Calculations on the (01-15) surface of L11 PtAg (space group R-3m) with r2SCAN yield a surface energy of 1.49 J/m2.
Calculations on Rb2PbCl2F2 (space group Pnma) with r2SCAN+rVV10 yield a density of 4.37 g/cm³ and a cohesive energy of 3.69 eV/atom.
Calculations on Cd3Sb2O8 (space group C2/c) with r2SCAN yield a calculated band gap of 1.25 eV.
Calculations on gallium monoxide (space group #44) with r2SCAN yield a volume of 15.3 Å³/atom.
With HSE06, we obtain for CeCmO4 (space group P4/mmm) a calculated least direct gap of 1.49 eV.
Calculations on AgAl2In4Li5Te12 (space group #82) with r2SCAN yield a bulk modulus of 29 GPa.
Calculations on BiN2Y3 (space group #194) with r2SCAN yield a density of 7.35 g/cm³, an energy above competing phases of 181 meV/atom, a cohesive energy of 5.54 eV/atom and a states at Fermi level of 0.37 per eV per atom.
Calculations on Zn3Zr5 (space group #229) with r2SCAN yield a volume of 19.4 Å³/atom.
Calculations on CoAl(BO3)2 (space group P21/c) (no spin) with r2SCAN yield a density of 4.30 g/cm³ and a cohesive energy of 6.19 eV/atom.
Calculations on BiPbTe2 (space group #166) with G0W0@r2SCAN yield a lifetime of electrons at 2 eV by G0W0 of 4.6 fs, an inelastic mean free path of electrons at 2 eV by G0W0 of 5.4 nm, an inelastic mean free path of electrons at 5 eV by G0W0 of 2.2 nm, a lifetime of holes at 2 eV by G0W0 of 14.8 fs and an inelastic mean free path of holes at 2 eV by G0W0 of 11.3 nm.
Calculations on the (10-10) face of AlAs2GaSi2 (space group #186) with r2SCAN+rVV10 yield a surface energy of 1.18 J/m2.
Calculations on MgNiO2 (space group #166) (temperature: 300) with Boltzmann equation in PET-OMat, on a structure that the potential relaxed and DFT didn't yield a share of the lattice thermal conductivity that is tunnelling between modes at 300 K by the Boltzmann equation in a learned potential of 1.48 %, a share of the heat-carrying phonons' scattering that is by four-phonon collisions at 300 K by the Boltzmann equation in a learned potential of 7.0 %, a free path beyond which half of the heat is carried at 300 K by the Boltzmann equation in a learned potential of 37.0 nm, a lattice thermal conductivity along a at 300 K by the Boltzmann equation in a learned potential of 22.34 W/(m K), a lattice thermal conductivity along b at 300 K by the Boltzmann equation in a learned potential of 22.34 W/(m K) and a lattice thermal conductivity along c at 300 K by the Boltzmann equation in a learned potential of 18.93 W/(m K).
With r2SCAN+rVV10, we obtain for CsInSb4 (space group Pnma) (temperature: 300) a lattice thermal conductivity along c at 300 K by the Boltzmann equation in r2SCAN of 0.57 W/(m K).
Calculations on Re4Os4Ge13 (space group C2/c) with r2SCAN yield a calculated band gap of 0.53 eV.
Calculations on VRuIr6 (space group Immm) with r2SCAN yield a density of 19.42 g/cm³, a cohesive energy of 6.96 eV/atom and a states at Fermi level of 0.607 per eV per atom.
Calculations on LiN6TaZr3 (space group #5) with r2SCAN yield a formation energy of -1.60 eV/atom.